Calculated properties

Task: estimate the r2SCAN result for tetragonal Sr<sub>2</sub>Fe<sub>2</sub>OS<sub>2</sub>F<sub>2</sub> [I4/mmm].
Answer: magnetization M 0.00 μB per atom

Q: What does r2SCAN give for orthorhombic Hf<sub>2</sub>MnCo<sub>6</sub> [Fmmm]?
A: The magnetization M is 1.24 μB per atom.

Task: estimate the r2SCAN+rVV10 result for Rb3NbBr6 [P21/c].
Answer: magnetization M 0.00 μB per atom

Task: estimate the r2SCAN result for tetragonal Zr<sub>5</sub>Mn<sub>4</sub>Cu [P4/mmm].
Answer: magnetization M 0.00 μB per atom

Q: What does r2SCAN give for orthorhombic TaV<sub>14</sub>W [Cmmm]?
A: The magnetization M is 0.00 μB per atom.

Task: estimate the r2SCAN result for monoclinic AgV<sub>2</sub>S<sub>4</sub> [C2/m].
Answer: magnetization M 0.43 μB per atom

Q: What does r2SCAN give for tetragonal ordered NiSe<sub>0.5</sub>S<sub>0.5</sub> [I-42d]?
A: The magnetization M is 0.14 μB per atom.

Q: What does r2SCAN+rVV10 give for Tl2ThPuSe4 [P2/m]?
A: The magnetization M is 0.00 μB per atom.